| formula | space group | case | theory | result |
|---|---|---|---|---|
| tetragonal BiAgLa2 | P4/mmm | neutral interstitial lanthanum (La_i), simulation box of 32 atoms | hybrid DFT (HSE06) | DOS within ~0.4 eV of E_F 0.721 states/eV per atom |
| SrPd2Al | Pmmn | - | DFT (r2SCAN) | formation energy from the elements -0.79 eV atom⁻¹ |